- CsCr5Se8 in C2/m: r2SCAN meta-GGA largest spin moment on one atom 3.198 μB